DFT results

Ti₄O₅ (space group I4/m, No. 87), at 12 GPa; GFN1-xTB (tight binding); mean density of states in a window of roughly ±0.2 eV centred on EF 1.618 states/eV per atom
InHgB₂C₂ (space group P-3m1, No. 164); LDA; mean density of states in a window of roughly ±0.2 eV centred on EF 0.336 states/eV per atom
Cu₂ZnSnO₄ (space group P4mm, No. 99); r2SCAN+D3(BJ); mean density of states in a window of roughly ±0.2 eV centred on EF 0.251 states/eV per atom
CoPt₂Si₆ (space group I4/mmm, No. 139), +6.75% shear strain between [100] and [001]; r²SCAN; mean density of states in a window of roughly ±0.2 eV centred on EF 0.159 states/eV per atom